oxygen-vacancy–hydrogen complex near the amorphous SiO<sub>2</sub>/amorphous InGaZnO<sub>4</sub> interface (model no. 2), d<sub>int</sub> = 0.5 Å (in a-SiO<sub>2</sub>, from interface #2)
functional: HSE06
remark: one site in one model; includes a wider rearrangement of the stack; not checked against measurements
H dissociation energy to interstitial H 5.0 Å into a-SiO<sub>2</sub>, E<sub>F</sub> at the CBM of a-InGaZnO<sub>4</sub>: 1.57 eV